Formula & Symmetry & Case & Method & Remark & Result & measured \\
\hline
Hg2Mg3Te5 & R3m & - & HSE06 hybrid DFT & - & calculated direct band gap 1.210 eV & - \\
CeNF & R-3m & - & TASK & - & calculated direct band gap 1.390 eV & - \\
Mg5ZnSe3Te3 & P3m1 & -0.75% biaxial strain in the (11-20) plane & BLYP & - & cell volume per atom 31.2 Å³/atom & - \\
ScCu3O6 & Cmmm & -0.5% uniaxial strain along [010] & SevenNet-0 (machine-learned potential) & - & strain energy per atom 0.150 meV/atom; applied uniaxial stress (σ > 0 for tension) -0.915 GPa & - \\
matlockite-type BaFCl & - & on the lattice of BaFBr & DFT (PBEsol) & - & mean nearest-neighbour (NN) spacing 2.899 Å; mean distance d_avg of the 9 nearest atoms from the Cl site 3.379 Å & - \\
Fe3Pt2Ni & P3m1 & - & r2SCAN meta-GGA & - & theoretical density 12.89 g/cm3; mean nearest-neighbour (NN) spacing 2.583 Å; lattice parameter along the a axis 2.688 Å; c-axis lattice parameter 12.70 Å; mean distance d_avg of the 12 nearest atoms from the Fe site 2.647 Å & - \\
TiMo3S6Te2 & P3m1 & +1.6% biaxial strain in the (0001) plane & vdW-DF2 & - & near-Fermi-level density of states (DOS, window half-width ≈ 0.4 eV) 0.261 states/eV per atom & - \\
bcc wolfram & - & - & LDA+SOC & - & near-Fermi-level density of states (DOS, window half-width ≈ 0.2 eV) 0.429 states/eV per atom; mean Fermi speed 7.892 10⁵ m/s & - \\
elemental selenium (Se) & R-3m & at 8 GPa & rVV10 & - & lattice parameter along the a axis 3.255 Å; c-axis lattice parameter 14.54 Å; theoretical density 5.896 g/cm3; mean nearest-neighbour (NN) spacing 2.211 Å; shortest Se–X distance (X any atom) 2.211 Å & Se (metallic, P3121) at ambient pressure: density 4.79 g/cm³ (298 K) \\
NbCoSe2 & P-4m2 & +3.6% biaxial strain in the (001) plane & rVV10 & - & total magnetic moment per atom 0.11 Bohr magnetons per atom & - \\
β-triberyllium dinitride & - & +3% biaxial strain in the (0001) plane, other dimensions held & rSCAN & - & electron effective mass 0.35 m₀ & - \\
U2Zr & P6/mmm & - & MS1 & - & calculated bandgap 0.00 eV & - \\
Ge3SeTe2 & Pmmn & +2% biaxial strain in the (100) plane, other dimensions held & DFT (PBEsol) & - & calculated direct band gap 0.370 eV & - \\
NaTi2O4 & Imm2 & - & SevenNet-l3i5 (machine-learned potential) & - & formation energy -2.69 eV atom⁻¹ & - \\
NaLi2Rh3S6 & R-3 & - & r2SCAN meta-GGA & - & calculated direct band gap 1.282 eV & - \\
ScNb3C2P2 & P3m1 & - & r2SCAN meta-GGA & - & near-Fermi-level density of states (DOS, window half-width ≈ 0.2 eV) 0.222 states/eV per atom & - \\
C7H13Cl2N & P212121 & at 1 GPa & HSE06+D3(BJ) & doubtful: the cell isn't fully relaxed & calculated bandgap 6.52 eV & - \\
Sc3GeN & Pm-3m & at 12 GPa & HSE06 hybrid DFT & - & calculated bandgap 0.00 eV & - \\
WCrFe & Imma & - & r2SCAN meta-GGA & - & cell volume per atom 12.3 Å³/atom & - \\
Re3Ir & Pm-3m & -2% biaxial strain in the (001) plane & MN12-L & - & near-Fermi-level density of states (DOS, window half-width ≈ 0.2 eV) 0.677 states/eV per atom; mean Fermi speed 5.835 10⁵ m/s & - \\
ZrTa5Si4 & P4/m & - & r2SCAN meta-GGA & - & formation energy -0.63 eV atom⁻¹ & - \\
zinc telluride (ZnTe) & P6422 & -2% biaxial strain in the (10-10) plane & HSE06 hybrid DFT & - & calculated bandgap 1.25 eV & unstrained ZnTe (phase not stated): band gap 2.26 eV (300 K, direct; zincblende and wurtzite not distinguished) \\
MnCu14Sn & P4/mmm & - & SevenNet-l3i5 (machine-learned potential) & - & cell volume per atom 12.7 Å³/atom & - \\
Fe2PdPt6 & C2/m & - & r2SCAN meta-GGA & - & formation energy -0.23 eV atom⁻¹ & - \\